| formula | system | theory | remark | longest Ti-C bond length in the adsorbate [Å] | C–C bond length in the adsorbate [Å] |
|---|---|---|---|---|---|
| Ti(C6H6)2 adsorbed on Si-terminated C54-TiSi2(111) precovered with 7.7 CH3 per nm² | 1.82 nm² cell | rev-vdW-DF2 | the surface itself rearranges | 2.26 | 1.43 |